Computed values

interstitial H atom in the vicinity of the a-SiO2/a-InGaZnO4 interface, distance to interface 1 = 5.7 Å, in a-SiO2, CN(O) = 1 at q = +1, CN(Si) = 1 at q = -1 by TASK (remark: one site in one model; one charge is only metastable; includes a wider rearrangement of the stack; its depth differs with its charge; the same calculation in HSE06 missed its lab check) => E(+1/-1) − E_V, with E_V of amorphous InGaZnO4 2.79 eV